First-principles data

| formula | symmetry | system | method | remark | result | measured |
|---|---|---|---|---|---|---|
| Pb3Hf2O7 (lead hafnium oxide) | I4/mmm | on the lattice of Ba3Hf2O7 | revTPSS | - | theoretical minimum direct band gap 2.028 eV | - |
| Sc5FeS6 (scandium iron sulfide) | P-31m | - | r²SCAN | not the ground state; without LO-TO splitting | highest phonon wavenumber at q = 0 (without LO–TO splitting) 325 cm-1 | - |
| GaIn3Se3S | Cm | - | r2SCAN+D3(BJ) | - | cell parameter a 16.73 Å; unit-cell edge length b 3.911 Å; unit-cell edge length c 6.787 Å; density 5.152 g/cm³; average nearest-neighbor distance ⟨d_NN⟩ 2.528 Å; β (conventional cell) 97.30 ° | - |
| SeICl | P1 | - | evGW@r2SCAN | - | theoretical bandgap 2.79 eV | - |
| BaSrAgBi intermetallic | F-43m | +3% biaxial strain in the (111) plane | HISS | - | theoretical minimum direct band gap 0.506 eV; E_strain 10.73 meV per atom; mean biaxial stress (tension positive) 1.553 GPa | - |
| Se2Br | C2/m | - | LDA | - | E_form -0.23 eV/atom | - |
| Al4InP3N2 | R3m | - | r²SCAN | - | density 3.335 g/cm³; average nearest-neighbor distance ⟨d_NN⟩ 2.156 Å; cell parameter a 3.604 Å; unit-cell edge length c 45.65 Å; ⟨d_NN⟩ (N site, 4-fold coordination) 2.113 Å | - |
| InSrClBr2 | P21/m | - | r²SCAN | - | E_form -1.93 eV/atom | - |
| CdZn3Se3Te | Pmm2 | -1.2% uniaxial strain along [010] | r²SCAN | - | atomic volume 25.5 Å³/atom | - |
| hexagonal MoP | - | - | HSE03 | - | electronic DOS in a window of about ±0.2 eV centered on the Fermi energy 0.312 states/eV per atom; mean Fermi velocity ⟨v_F⟩ 7.409 10⁵ m/s | - |
| NaBaSb (sodium barium antimonide) | P4/nmm | on the lattice of NaBaAs | PBEsol | - | theoretical bandgap 0.00 eV | - |
| Cd2Si2PSbAs2 | C2 | -1% uniaxial strain along [010] | HSE06 | - | atomic volume 24.6 Å³/atom | - |
| In4N2PAs | I-4 | +1.5% biaxial strain in the (001) plane | PBEsol | - | atomic volume 20.5 Å³/atom | - |
| In2GaAl2As5 (indium gallium aluminum arsenide) | R3m | - | PET-MAD-S 1.6 (machine-learned potential) | - | compression modulus 61 GPa | - |
| Pd2La2GeAs | P-6m2 | at 4 GPa | r²SCAN | without LO-TO splitting | highest phonon wavenumber at q = 0 (without LO–TO splitting) 222 cm-1 | - |
| HgTe | F-43m | +3% uniaxial strain along [111], other dimensions held | PBEsol | - | theoretical bandgap 0.00 eV | unstrained HgTe (zincblende, F-43m): band gap = 0.0 eV (298 K, zero-gap, direct) |